Simulation summary

| Compound | Symmetry | Functional | Remark | Poisson's ratio (Hill) | Longitudinal wave speed cL in a polycrystal [km s⁻¹] | Polycrystalline shear wave velocity [km s⁻¹] | Elastic-constant Debye temperature TD [K] |
|---|---|---|---|---|---|---|---|
| Mn3Cr3Fe5Si5 | R3m | r2SCAN | doubtful | 0.218 | 6.575 | 3.946 | 577.3 |